Computed values

With PBEsol, we obtain for BiMgK [P4/nmm, no. 129] a highest Γ-point phonon frequency of the simulation cell of 248.8 cm^-1.
Calculations on AlGaInSb₃ [Cc, no. 9] with HSE06 yield a highest Γ-point phonon frequency of the simulation cell of 314.9 cm^-1.
With PBEsol, we obtain for Zr3TiS8 [R-3m] a highest Γ-point phonon frequency of the simulation cell of 339.8 cm^-1.
With r2SCAN, we obtain for Hg₂Cd₄Se₄TeS [Cm, no. 8] a highest Γ-point phonon frequency of the simulation cell of 253.9 cm^-1 and a ΔE_mix vs. Cm Cd₂HgSe₂Te and Cm Cd₂HgSe₂S of 4.341 meV/atom.
With PET-OMat-S (machine-learned potential), we obtain for VAgCuBaS₄ [C2, no. 5] a highest Γ-point phonon frequency of the simulation cell of 397.1 cm^-1.
Calculations on Sc₂Y₅LaO₁₂ [P1, no. 1] with r2SCAN yield a highest Γ-point phonon frequency of the simulation cell of 624.3 cm^-1 and a ΔE_mix vs. R3̄ Y₃ScO₆ and R3̄ La₃ScO₆ of 8.219 meV/atom.
With r²SCAN+D4, we obtain for BeZnSe2 [I-42d] a highest Γ-point phonon frequency of the simulation cell of 520.7 cm^-1.
Calculations on Bi₃Pb₄Au₄Sb [P4̄3m, no. 215] with r2SCAN yield a highest Γ-point phonon frequency of the simulation cell of 107.2 cm^-1 and a ΔE_mix vs. F4̄3m AuPbSb and F4̄3m AuPbBi of -0.083 meV/atom.
With LDA, we obtain for Y2GeBrCl [C2/m] a highest Γ-point phonon frequency of the simulation cell of 240.4 cm^-1 and a ΔE_mix vs. P3̄m1 Y₂GeCl₂ and P3̄m1 Y₂GeBr₂ of 1.823 meV/atom.
Calculations on Al₂Mn [P4/mmm, no. 123] with HSE06 (remark: doubtful) yield a highest Γ-point phonon frequency of the simulation cell of 376.5 cm^-1.
Calculations on ordered Zr₀.₂₅Ti₀.₇₅S₂ [R3̄m, no. 166] with r2SCAN yield a highest Γ-point phonon frequency of the simulation cell of 373.0 cm^-1.
With r2SCAN, we obtain for ZnAsP [C2] a highest Γ-point phonon frequency of the simulation cell of 385.6 cm^-1.
Calculations on CuMg₃O₄ [Pm3̄m, no. 221] with SevenNet-l3i5 (machine-learned potential) yield a highest Γ-point phonon frequency of the simulation cell of 536.6 cm^-1.
With r²SCAN+rVV10, we obtain for W₃Te₅S [Cm, no. 8] a highest Γ-point phonon frequency of the simulation cell of 362.5 cm^-1 and a ΔE_mix vs. R3m WS₂ and R3m WTe₂ of 17.77 meV/atom.
With r2SCAN, we obtain for KHS [P1, no. 1] a highest Γ-point phonon frequency of the simulation cell of 4288 cm^-1.
With r2SCAN, we obtain for GaKSbH [R3m, no. 160] a highest Γ-point phonon frequency of the simulation cell of 1581 cm^-1.